At the HSE06 level, the neutral Sr_i defect in In8Sr (I4/mmm) (27-atom cell, In-rich) (remark: doubtful: it includes the strain energy of another functional's geometry) shows a ΔEf of 1.30 eV.
According to WC, the Na_Mo defect in MoMgN2 (P6_3/mmc) (1 in 8) (remark: doubtful: it includes the strain energy of another functional's geometry) has a substitutional energy of 6.54 eV.
According to MACE-MPA-0 (machine-learned potential), Zr6NO2 (Pnnm) has a frequency of the lowest Γ-point optical mode (negative values denote imaginary frequencies) of 76.23 cm^-1.
At the r2SCAN+SOC level, the neutral V_C defect (site 3 of 7) in TiNb3Hf3C7 (Cm) (42-atom cell, from the pure elements) (remark: doubtful: it includes the strain energy of another functional's geometry) shows a ΔEf of 0.41 eV.
According to PBEsol, Pd6Au5In (Immm) has a V/N of 15.9 Å^3/atom.
According to LDA, β-lead dioxide(100) surface (12.5 Å film) has an E_vac − E_VBM of 7.88 eV.
At the TM level, Ge substituting for Si in La4Si2Sb (I-42d) (1 in 8) (remark: doubtful: it includes the strain energy of another functional's geometry) shows a substitutional energy of -0.40 eV.
At the HSE06 level, the neutral V_Zr defect in ZnCu4Zr (F-43m) (24-atom cell) shows an electronic DOS in a window of about ±0.4 eV centered on the Fermi energy of 0.365 states/eV per atom.
At the r²SCAN level, Ru2O5 (C2/c) shows a cell length a of 12.19 Å, a lattice constant b of 4.675 Å and a cell parameter along the c axis of 5.262 Å.
According to PBEsol, Cs3Te2Se2(110) surface (P-1) (8.8 Å film) has an electron affinity χ of 2.28 eV.
At the HSE06 level, As substituting for S (site 2 of 5) in KB3S5 (P1) (1 in 20) shows a calculated maximum bandgap in the neighbourhood of the Fermi energy of 1.770 eV, a calculated E_LUMO − E_HOMO of 1.770 eV, a total spin moment per cell of 1 μ_B and a largest on-site spin moment of 0.369 μ_B.
At the r2SCAN+rVV10 level, the neutral V_Ba defect in MnBaCO3F2 (P6_3/m) (48-atom cell) (remark: doubtful: the cell's symmetry or starting geometry may have kept it from a lower structure) shows a calculated maximum bandgap in the neighbourhood of the Fermi energy of 2.795 eV and a calculated E_LUMO − E_HOMO of 0.000 eV.